DFT results

Q: What does GGA-PBEsol give for a (001) film of CoFe$_{2}$ (about 12 Å thick ({110} on the underlying cubic axes), with Ru for the outermost Fe)?
A: The mean nearest-neighbor separation is 2.409 Å, the out-of-plane distance between the outermost atoms is 10.15 Å and the d$_{NN}$ between a substituted site and the rest of the film is 2.540 Å.

Q: What does GGA-PBEsol give for a neutral V vacancy (site 3 of 7) in V13Pd3 (Amm2) (32-atom cell, Pd-rich)?
A: The formation enthalpy is 2.79 eV.

Task: estimate the HSE06 hybrid DFT result for the point defect Cd$_{In}$ in rhombohedral InHgAsSe (R3m, No. 160) (1 in 7) (remark: doubtful: it includes the strain energy of another functional's geometry).
Answer: ΔE$_{sub}$ 1.19 eV

Task: estimate the HSE06 hybrid DFT result for hexagonal GaTa$_{4}$C$_{3}$ (P6$_{3}$/mmc, No. 194).
Answer: ΔH$_{f}$ -0.73 eV atom⁻¹

Task: estimate the r2SCAN meta-GGA result for tetragonal PdRb$_{2}$H$_{2}$ (I4/mmm, No. 139).
Answer: electron effective mass m* 0.36 m_e

Task: estimate the GGA-PBEsol result for orthorhombic NiZn$_{2}$MgO$_{4}$ (Cmmm, No. 65) (remark: doubtful).
Answer: electron effective mass m* 1.19 m_e

Q: What does M06-SX give for the point defect Va$_{Ga}^{×}$ (site 4 of 4) in monoclinic ordered Sc$_{0.125}$Ga$_{0.5}$Al$_{0.375}$N (Cm, No. 8) (32-atom cell)?
A: The calculated largest spacing between adjacent energy levels near the Fermi level is 1.177 eV, the calculated HOMO-LUMO gap is 0.700 eV, the total magnetic moment per cell is 3 μB and the highest spin magnetic moment among all atomic sites is 0.544 μB.

Q: What does SevenNet-l3i5 (machine-learned potential) give for Fe5Pt3PdNi (P4mm)?
A: The bulk modulus is 180 GPa.

Q: What does HSE06+D3 give for monoclinic ordered SnS$_{0.4}$Se$_{1.6}$ (C2/m, No. 12)?
A: The cell volume per atom is 26.1 Å3/atom.

Q: What does MEAM (force field) give for monoclinic Ni$_{6}$Fe$_{5}$Mn (C2/m, No. 12)?
A: The lowest zone-centre optic mode frequency (negative when imaginary) is 48.09 cm⁻¹.

Task: estimate the HSE12s result for the point defect As$_{Al}^{×}$ (next to 3 As and 1 P) in rhombohedral Al$_{3}$B$_{2}$P$_{3}$As$_{2}$ (R3m, No. 160) (70-atom cell).
Answer: calculated HOMO-LUMO gap 0.791 eV

Q: What does HSE06 hybrid DFT give for a sheet of trigonal Cr$_{2}$MnO$_{8}$ (P$\bar{3}$, No. 147) (1 layer)?
A: The highest spin magnetic moment among all atomic sites is 2.674 μB.